First-principles data

According to DFT (PBEsol), the (1 0 0) Sn₂Ag₄Au₃ surface in C2/m (film thickness 8.9 Å) has a work function of 4.52 eV.